Calculated properties

Sn3SiC4 (P-43m), +1.2% (001) biaxial strain
functional: GGA-PBE
total (electronic + ionic) dielectric constant: 13.8

cubic SrF2 (Fm-3m)
functional: GGA-PBE
total (electronic + ionic) dielectric constant: 7.8
experiment: static permittivity 6.2 (fluorite, 298 K)